Simulation summary

Task: estimate the the Boltzmann equation for a metal (r²SCAN, scaled by Ziman's formula, with PBEsol's spin-orbit correction) result for Y2BiTe2 (P4/nmm) (spin-orbit: if heavy).
Answer: phonon-limited resistivity at 77 K by Ziman's formula in r2SCAN, with any correction for spin-orbit coupling 5.62 μΩ cm

Task: estimate the the Boltzmann equation for a metal (r²SCAN, scaled by Ziman's formula, with PBEsol's spin-orbit correction) result for Hf$_{2}$TlC MAX phase (spin-orbit: if heavy).
Answer: phonon-limited resistivity at 77 K by Ziman's formula in r2SCAN, with any correction for spin-orbit coupling 2.10 μΩ cm

Task: estimate the the Boltzmann equation for a metal (r²SCAN, scaled by Ziman's formula, with PBEsol's spin-orbit correction) result for Ti2SnC MAX phase (P63/mmc) (spin-orbit: if heavy).
Answer: phonon-limited resistivity at 77 K by Ziman's formula in r2SCAN, with any correction for spin-orbit coupling 1.44 μΩ cm

Q: What does the Boltzmann equation for a metal (r²SCAN, scaled by Ziman's formula, with PBEsol's spin-orbit correction) give for hexagonal LiHf$_{3}$B$_{8}$ (P6/mmm, hexagonal) (spin-orbit: if heavy)?
A: The phonon-limited resistivity at 77 K by Ziman's formula in r2SCAN, with any correction for spin-orbit coupling is 1.23 μΩ cm.

Q: What does the Boltzmann equation for a metal (r²SCAN, scaled by Ziman's formula, with PBEsol's spin-orbit correction) give for rhombohedral Hf$_{2}$B$_{2}$N (R-3m, rhombohedral)?
A: The phonon-limited resistivity at 77 K by Ziman's formula in r2SCAN, with any correction for spin-orbit coupling is 1.26 μΩ cm.

Q: What does the Boltzmann equation for a metal (r²SCAN, scaled by Ziman's formula, with PBEsol's spin-orbit correction) give for BiTh3Te2 (P4/mmm) (spin-orbit: if heavy)?
A: The phonon-limited resistivity at 77 K by Ziman's formula in r2SCAN, with any correction for spin-orbit coupling is 5.79 μΩ cm.

Task: estimate the the Boltzmann equation for a metal (r²SCAN, scaled by Ziman's formula, with PBEsol's spin-orbit correction) result for trigonal Hf$_{3}$C$_{2}$N (P-3m1, trigonal).
Answer: phonon-limited resistivity at 77 K by Ziman's formula in r2SCAN, with any correction for spin-orbit coupling 1.24 μΩ cm

Q: What does the Boltzmann equation for a metal (r²SCAN, scaled by Ziman's formula, with PBEsol's spin-orbit correction) give for cubic Hf$_{4}$BN$_{3}$ (Pm-3m, cubic) (spin-orbit: if heavy)?
A: The phonon-limited resistivity at 77 K by Ziman's formula in r2SCAN, with any correction for spin-orbit coupling is 2.77 μΩ cm.